1. surface obtained by adsorbing 15.1 HF per nm² on bare a-HfO2, lateral cell area of 1.20 nm²: r2SCAN+rVV10 (remark: a rebuilt layer, which a real surface needn't reach; from a provisional projection; one patch of a glass that a learned potential made) mean F-Hf ICOHP for added F bonded to 2 Hf -3.71 eV, ⟨ICOBI⟩(F–Hf), added F, CN_Hf = 2 0.38
2. amorphous multicomponent oxide with In, Ga and Zn cations in a mole ratio of 1:3:2, O atom (bonded to 3 Ga and 1 Zn; 2.67 Å from the defect) at interstitial H (charge +1; as a hydroxyl; nearest metals Ga at 2.3 Å, Ga at 2.4 Å, Zn at 2.5 Å, Zn at 2.9 Å and Ga at 3.1 Å): LAK on r2SCAN geometries (remark: such values missed their lab check; a learned potential made the glass; includes a lasting rearrangement of the glass) NQCC C_Q for ¹⁷O 2.45 MHz